hybrid DFT (HSE06) predicts that As2Te3O11 (space group P-1) has a calculated smallest direct band-gap energy E_g,dir of 4.67 eV, a calculated band-gap energy (incl. SOC) of 4.59 eV and a calculated spin-orbit-corrected direct band-gap energy of 4.62 eV.
hybrid DFT (HSE06) predicts that K₃LiSe₂ (space group Ibam, No. 72) has a calculated smallest direct band-gap energy E_g,dir of 2.97 eV and a calculated band-gap energy (incl. SOC) of 2.89 eV.
hybrid DFT (HSE06) gives CsRbBrCl (space group F4̄3m, No. 216) a calculated smallest direct band-gap energy E_g,dir of 6.07 eV and a calculated band-gap energy (incl. SOC) of 5.95 eV.
hybrid DFT (HSE06) predicts that FeTiF₆ (space group Immm, No. 71) has a calculated smallest direct band-gap energy E_g,dir of 2.16 eV.